{"formula": "La8P3NS3", "sg": "No. 166", "case": "point defect Te_S, 1-in-6 replacement", "xc": "HSE", "D(E) averaged from about 0.4 eV below to about 0.4 eV above EF [states/eV per atom]": 0.523}
{"formula": "ordered PtCoSi0.5Ge0.5", "sg": "No. 99", "case": "point defect Ga_Si, 1-in-4 replacement", "xc": "rev-vdW-DF2", "D(E) averaged from about 0.4 eV below to about 0.4 eV above EF [states/eV per atom]": 0.952, "spin polarization P close to the Fermi level [%]": -37.94, "cell spin magnetic moment [Bohr magnetons]": 4.568, "largest atomic spin magnetic moment [Bohr magnetons]": 0.920}
{"formula": "ordered Ta0.375Nb0.625N", "sg": "No. 187", "xc": "GGA-PBEsol", "D(E) averaged from about 0.4 eV below to about 0.4 eV above EF [states/eV per atom]": 0.202, "polycrystalline shear modulus in the Voigt-Reuss-Hill approximation [GPa]": 215.9, "VRH Young's modulus [GPa]": 537.2, "elastic tensor component C11 [GPa]": 636.6, "elastic tensor component C12 [GPa]": 233.7, "elastic tensor component C13 [GPa]": 186.5}
{"formula": "Sc4Pt3Ag", "sg": "No. 166", "case": "neutral point defect H_i, calculated in a cell of 32 atoms", "xc": "optPBE-vdW", "D(E) averaged from about 0.4 eV below to about 0.4 eV above EF [states/eV per atom]": 0.712}
{"formula": "Zr2Ni2P3", "sg": "No. 2", "xc": "HSE", "D(E) averaged from about 0.4 eV below to about 0.4 eV above EF [states/eV per atom]": 0.292}
{"formula": "Ca2IrInN", "sg": "No. 123", "case": "point defect O_N, 1-in-6 replacement", "xc": "MS-B86bl", "D(E) averaged from about 0.4 eV below to about 0.4 eV above EF [states/eV per atom]": 0.420}
{"formula": "Ta4CoIr5Al6", "sg": "No. 121", "xc": "GGA-PBEsol", "D(E) averaged from about 0.4 eV below to about 0.4 eV above EF [states/eV per atom]": 0.699, "spin polarization P close to the Fermi level [%]": -4.00, "largest atomic spin magnetic moment [Bohr magnetons]": 0.800, "E_mix (ref. Ta2Co3Al3 and Ta2Ir3Al3, both P-4m2) [meV per atom]": -0.148}
{"formula": "HfRhAl", "sg": "No. 62", "xc": "vdW-DF3-opt1", "D(E) averaged from about 0.4 eV below to about 0.4 eV above EF [states/eV per atom]": 0.502}
{"formula": "PtTe2", "sg": "P-3m1", "case": "Nb substituting for Pt, 11.1% Nb", "xc": "r²SCAN+SOC", "D(E) averaged from about 0.4 eV below to about 0.4 eV above EF [states/eV per atom]": 0.393}
{"formula": "magnesium silicide", "sg": "No. 129", "case": "neutral point defect V_Si, calculated in a cell of 24 atoms", "xc": "mBEEF", "remark": "doubtful", "D(E) averaged from about 0.4 eV below to about 0.4 eV above EF [states/eV per atom]": 0.228}
{"formula": "Pt2Au4GaSn5", "sg": "P1", "case": "far pair", "xc": "HSE", "D(E) averaged from about 0.4 eV below to about 0.4 eV above EF [states/eV per atom]": 0.306}
{"formula": "Ta3W2Mo", "sg": "No. 65", "xc": "GGA-PBEsol", "D(E) averaged from about 0.4 eV below to about 0.4 eV above EF [states/eV per atom]": 0.711}
{"formula": "TaSiTe", "sg": "No. 129", "case": "neutral point defect Si_Ta, calculated in a cell of 24 atoms", "xc": "r²SCAN+rVV10", "D(E) averaged from about 0.4 eV below to about 0.4 eV above EF [states/eV per atom]": 0.381}
{"formula": "Heusler ScPd2Pb", "case": "point defect Bi_Pb, dopant: Bi, 25%", "xc": "r²SCAN", "D(E) averaged from about 0.4 eV below to about 0.4 eV above EF [states/eV per atom]": 0.444}
{"formula": "TiMo7", "sg": "No. 123", "xc": "r²SCAN+SOC", "D(E) averaged from about 0.4 eV below to about 0.4 eV above EF [states/eV per atom]": 0.517}
{"formula": "filled skutterudite SrRu4Sb12", "xc": "SCAN+rVV10", "D(E) averaged from about 0.4 eV below to about 0.4 eV above EF [states/eV per atom]": 0.627}
{"formula": "LaNiCu2", "sg": "No. 194", "case": "point defect Y_La, dopant: Y, 25%", "xc": "GGA-PBEsol", "D(E) averaged from about 0.4 eV below to about 0.4 eV above EF [states/eV per atom]": 0.695}
{"formula": "TaWMo4Al2", "sg": "No. 166", "case": "point defect Hf_Ta, 1-in-4 replacement", "xc": "MS-PBEl", "D(E) averaged from about 0.4 eV below to about 0.4 eV above EF [states/eV per atom]": 0.965}
{"formula": "Ag2Al3", "sg": "C2/m", "xc": "GGA-PBEsol", "D(E) averaged from about 0.4 eV below to about 0.4 eV above EF [states/eV per atom]": 0.333}
{"formula": "Co2AuSi4", "sg": "No. 166", "case": "point defect Li_Au, 1-in-4 replacement", "xc": "rev-vdW-DF2", "D(E) averaged from about 0.4 eV below to about 0.4 eV above EF [states/eV per atom]": 0.391}
{"formula": "Pt2Ni3CuAl6", "sg": "Amm2", "case": "Au substituting for Pt (next to 8 Al, 1 Cu, 1 Ni and 4 Pt), 1 in 4", "xc": "GGA-PBEsol", "D(E) averaged from about 0.4 eV below to about 0.4 eV above EF [states/eV per atom]": 0.308}
{"formula": "Sc3InO", "sg": "No. 166", "case": "point defect S_O, 1-in-7 replacement", "xc": "r²SCAN", "D(E) averaged from about 0.4 eV below to about 0.4 eV above EF [states/eV per atom]": 0.702}
{"formula": "Ca6PdSb2", "sg": "No. 189", "xc": "GGA-PBEsol", "D(E) averaged from about 0.4 eV below to about 0.4 eV above EF [states/eV per atom]": 0.602}
{"formula": "Y2CoAg", "sg": "P4/mmm", "case": "Ni substituting for Co, 1 in 8", "xc": "GGA-PBEsol", "D(E) averaged from about 0.4 eV below to about 0.4 eV above EF [states/eV per atom]": 0.779, "spin polarization P close to the Fermi level [%]": -4.75, "cell spin magnetic moment [Bohr magnetons]": 3.294, "largest atomic spin magnetic moment [Bohr magnetons]": 0.769}
{"formula": "α-diplatinum silicide", "case": "point defect Rh_Pt, 1-in-16 replacement", "xc": "r²SCAN", "remark": "doubtful: the cell's symmetry or starting geometry may have kept it from a lower structure", "D(E) averaged from about 0.4 eV below to about 0.4 eV above EF [states/eV per atom]": 0.380}
{"formula": "YTiIr2Al", "sg": "I-4m2", "case": "neutral Ir vacancy, 25-atom cell", "xc": "GGA-PBEsol", "D(E) averaged from about 0.4 eV below to about 0.4 eV above EF [states/eV per atom]": 0.782}
{"formula": "CaNb2Ru3", "sg": "No. 123", "xc": "MS-B86bl", "D(E) averaged from about 0.4 eV below to about 0.4 eV above EF [states/eV per atom]": 0.603}
{"formula": "ordered Hf0.5Ti2.5NbN4", "sg": "No. 139", "xc": "TASK", "D(E) averaged from about 0.4 eV below to about 0.4 eV above EF [states/eV per atom]": 0.405}
{"formula": "Ti3WGeSi7", "sg": "No. 3", "xc": "HSE", "D(E) averaged from about 0.4 eV below to about 0.4 eV above EF [states/eV per atom]": 0.229}
{"formula": "ordered Ba0.5Sr0.5LaVO4", "sg": "No. 38", "xc": "WC", "D(E) averaged from about 0.4 eV below to about 0.4 eV above EF [states/eV per atom]": 0.303, "spin polarization P close to the Fermi level [%]": 79.00, "largest atomic spin magnetic moment [Bohr magnetons]": 1.678}
{"formula": "HfPd2Ag", "sg": "No. 123", "case": "neutral point defect Ag_Hf, calculated in a cell of 32 atoms", "xc": "r²SCAN+D3(BJ)-ATM+SOC", "D(E) averaged from about 0.4 eV below to about 0.4 eV above EF [states/eV per atom]": 0.316}
{"formula": "Pt3Au2", "sg": "No. 164", "xc": "GGA-PBEsol", "D(E) averaged from about 0.4 eV below to about 0.4 eV above EF [states/eV per atom]": 0.961}